{"formula": "NbS₂Br₂", "sg": "P1̄", "xc": "r²SCAN+rVV10", "energy above hull [meV/atom]": 0.0, "cohesive energy [eV/atom]": 4.19, "density [g/cm³]": 4.30}
{"formula": "Sr₅Fe₃W₂O₁₅", "sg": "I4/m", "xc": "r²SCAN+U", "nearest neighbours (W–O) [Å]": 1.90, "nearest neighbours (Fe–O) [Å]": 1.93, "nearest neighbours (Sr–O) [Å]": 2.55}
{"formula": "MoCoRu₂", "sg": "P4/mmm", "xc": "r²SCAN", "mean Bader basin volume (Mo) [Å³]": 12.7, "mean Bader basin volume (Co) [Å³]": 11.0, "mean Bader basin volume (Ru) [Å³]": 14.7}
{"formula": "LuCrO₂", "sg": "P2/c", "xc": "r²SCAN+U", "quadrupole coupling size (Cr) [MHz]": 39.2, "highest NQR line (Cr) [MHz]": 19.6, "field gradient Vzz (O) [×10²¹ V/m²]": 1.58, "field gradient's asymmetry (O)": 0.03, "quadrupole coupling size (O) [MHz]": 0.979, "highest NQR line (O) [MHz]": 0.294}
{"formula": "Au₃In₂Bi₂", "sg": "C2/m", "xc": "r²SCAN+rVV10", "energy of formation [eV per atom]": -0.05}
{"formula": "YbAgBi", "sg": "P6₃mc", "xc": "r²SCAN+rVV10", "band centre from the Fermi level (filled shells, Bi 6s) [eV]": -11.89, "electrons per atom (filled shells, Bi 6p)": 3.8, "band centre from the Fermi level (filled shells, Bi 6p) [eV]": -3.29}
{"formula": "Ti₄VO₈", "sg": "P1", "xc": "r²SCAN+U", "gap slope with pressure [meV/GPa]": -19.5, "theoretical gap slope with log volume [eV]": 2.02, "theoretical least direct gap slope with log volume [eV]": 2.17, "log moment slope with log volume": 0.57, "hydrostatic bulk modulus [GPa]": 104}
{"formula": "C4H6LiN3O6", "sg": "P-1", "xc": "r²SCAN+rVV10 shifted to the HSE06 gap", "refractive index at long wavelengths": 1.68, "electronic permittivity": 2.83, "refractive index at 589 nm": 1.71, "birefringence at long wavelengths": 0.378, "birefringence at 589 nm": 0.407, "Abbe number": 34}
{"formula": "Fe₂IrSi", "sg": "P4mm", "xc": "r²SCAN", "width of hyperbolic range [eV]": 0.00, "mean interband ε2 from 800 to 2500 nm": 29}
{"formula": "Cs6Au2Br3Cl", "sg": "C2/m", "xc": "r²SCAN+rVV10", "electrons per atom (filled shells, Cl 3p)": 5.8, "band centre from the valence band top (filled shells, Cl 3p) [eV]": -1.69}
{"formula": "C₄H₁₀N₄O₆", "sg": "P2₁/c", "xc": "r²SCAN+rVV10", "electron mass (at 2° from a) [m_e]": 3.9, "electron mass (at 2° from the normal to the ab plane) [m_e]": 32}
{"formula": "La₆SbAs₂S₃", "sg": "C2/m", "xc": "r²SCAN+rVV10", "band centre from the Fermi level (filled shells, Sb 5p) [eV]": -2.29, "electrons per atom (filled shells, As 4s)": 1.5, "band centre from the Fermi level (filled shells, As 4s) [eV]": -10.49, "electrons per atom (filled shells, As 4p)": 3.7, "band centre from the Fermi level (filled shells, As 4p) [eV]": -2.53, "electrons per atom (filled shells, S 3p)": 4.6}
{"formula": "CaPt₂Zn₅", "sg": "Immm", "xc": "r²SCAN", "absorption of a small sphere in water (400 to 700 nm) [μm²/μm³]": 21, "absorption of a small sphere in water (700 to 1350 nm) [μm²/μm³]": 3.6}
{"formula": "Ca₄Au₅In", "sg": "P4/mmm", "xc": "r²SCAN", "width of hyperbolic range [eV]": 0.00, "mean interband ε2 from 800 to 2500 nm": 32}
{"formula": "TlAg₂IrCl₆", "sg": "R3̄", "xc": "r²SCAN+rVV10", "electron density of states mass [m_e]": 2.2, "effective density of conduction states at 300 K [per cm³]": 7.9e+19, "distance to the next conduction band [eV]": 0.14, "hole mass [m_e]": 2.0, "hole density of states mass [m_e]": 4.0, "effective density of valence states at 300 K [per cm³]": 2e+20}
{"formula": "SrAu₁₀Al₂", "sg": "Fmmm", "xc": "r²SCAN", "interband ε2 (0.5 eV)": 97, "interband ε2 (0.75 eV)": 73, "interband ε2 (1 eV)": 58, "interband ε2 (1.25 eV)": 41, "interband ε2 (1.5 eV)": 28, "interband ε2 (2 eV)": 17}